Within WC, Ag3AuSn (Cm) (remark: doubtful: it includes the strain energy of another functional's geometry) is found to have an E_mix (ref. Ag4Sn and Au4Sn, both I4/m) of -34.28 meV per atom.